Calculated properties

hydroxyl-terminated hexagonal La$_2$O$_3$(0001) with a surface OH density of 10.0 nm⁻², Ta atom (in C6H19N3OTa; bonded to 3 N and O, and to 2 O of the surface) of the adsorbed product of the step O-Ta(NMe2)4* + H2O → O-Ta(NMe2)3(OH)* + HNMe2 (earlier: Ta(NMe2)5 binds at O-H and loses NMe2 as HNMe2), areal coverage of 0.83 per square nanometer / r²SCAN ΔSCF on r²SCAN+rVV10 geometries (remark: not checked against measurements; one of several forms of this termination; the surface is metastable, as it has a lower form; the product may have lower forms; less sure for a transition metal in a compound) / initial-state part of the Ta 4f7/2 shift (relative to Ta bonded to 5 N in gaseous Ta(NMe2)5): -0.18 eV